heavily doped InP (F-43m) with 3.12% substitution of P by O ([O] = 6.1×10²⁰ cm⁻³) (periodically repeated neutral impurity, at the pure host's r2SCAN+rVV10 lattice constants, SOC not included) was studied in TASK on r²SCAN geometries (remark: not checked against measurements; its carriers are neither clearly free nor bound), where its doping-induced valence band edge shift (aligned at the host cores) equals -0.064 eV, its VBM spectral weight equals 94 %, its projection of the VBM state onto O equals 0.9 % and its energy of the minority-spin valence band edge relative to the majority-spin edge equals 0.011 eV. Within HSE06 + Boltzmann transport with a constant mean free path, YAuSi (space group P6_3/mmc) (relaxed using the r2SCAN functional) (remark: the same calculation in r2SCAN missed its lab check; the mean Hall coefficient's sign depends on the scattering that is assumed) is found to have a low-field Hall coefficient R0 for H ∥ a at T = 295 K of -7.05 ×10⁻¹⁰ m³/C, an ordinary Hall coefficient R0 in the low-field limit (T = 295 K, H ∥ c, negative for electrons) of 3.84 ×10⁻¹⁰ m³/C and a direction-averaged ordinary low-field Hall coefficient RH at 295 K (negative for electrons) of -3.42 ×10⁻¹⁰ m³/C. Within r²SCAN-D4//ωB97X-D3(BJ), the gas-phase reaction e + Rh(CO)3(NO) → NO⁺ + Rh(CO)3 + 2e (remark: not checked against measurements) is found to have a thermochemical threshold at 0 K of 11.53 eV. Within HSE06 on r²SCAN geometries, an O atom (bonded to 1 In and 2 Ga; 2.65 Å from the defect) at an O vacancy holding one H (charge +1; as H on metal; the missing O was bonded to 2 In, 1 Ga and 1 Zn; nearest metals Ga at 2.0 Å, In at 2.0 Å, In at 2.5 Å, Zn at 2.8 Å and Zn at 3.5 Å) in low-density a-InGaZnO4 model with ρ = 4.75 g·cm⁻³ (remark: such values missed their lab check; a learned potential made the glass) is found to have a ¹⁷O quadrupolar coupling constant C_Q of -5.09 MHz. Within r2SCAN, Sr-doped tetragonal ZrO2 (P42/nmc, 6.25% cation substitution, 3.12% of O sites vacant for charge compensation) with dopants sequentially filling adjacent cation planes perpendicular to the b axis of the polar phase (Zr30Sr2O62 supercell, cell shape and volume relaxed to zero stress) (remark: not checked against measurements) is found to have an ε∞ (mean) of 4.95. Within transition-state theory on rev-vdW-DF2//r²SCAN+rVV10, the reaction GaMe3 → GaMe2* + Me* (GaMe3 = trimethylgallium) on amorphous HfO2 surface bearing 6.7 OH groups per nm² (at a gas pressure of 10 Pa, in a 1.19 nm² simulation cell) (remark: this method missed its lab check on sticking probabilities; one patch of a glass that a learned potential made; the product can fall back, so it assumes a further step that takes 1 s; with estimated vibrations) is found to have a log10 of the net rate per site in s⁻¹ at 150 °C, ignoring competing reactions of -8.5, a log10 of the net rate per site in s⁻¹ at 250 °C, ignoring competing reactions of -9.7, a log10 of the net rate per site in s⁻¹ at 350 °C, ignoring competing reactions of -10.6 and a log10 of the net rate per site in s⁻¹ at 450 °C, ignoring competing reactions of -11.2. The reaction AsH3(g) → AsH2* + H* (dissociative adsorption; AsH2 goes to the Si atom and H to the Ge atom) at the two atoms of one dimer (bare Si and bare Ge) on otherwise H-saturated Si(001)(2×1) (surface cell area 2.36 nm²) was studied in transition-state theory on r²SCAN+rVV10 (remark: this method missed its lab check on barriers), where its log10 of the rate constant in s⁻¹ from the adsorbed state at 800 °C equals 10.2 and its log10 of the rate constant in s⁻¹ from the adsorbed state at 1000 °C equals 10.6. Within r²SCAN+rVV10, an unsupported (011) nanosheet comprising 8 cationic layers of m-Hf0.5Zr0.5O2 (P21/c) (Hf and Zr ordered on alternating planes, unpassivated) (remark: not checked against measurements) is found to have an average cation Bader charge in cation layer 1 from the surface (averaged over both surfaces) of 2.59 e, an average cation Bader charge in cation layer 2 from the surface (averaged over both surfaces) of 2.65 e, an average cation Bader charge in cation layer 3 from the surface (averaged over both surfaces) of 2.66 e and an average cation Bader charge in cation layer 4 from the surface (averaged over both surfaces) of 2.66 e.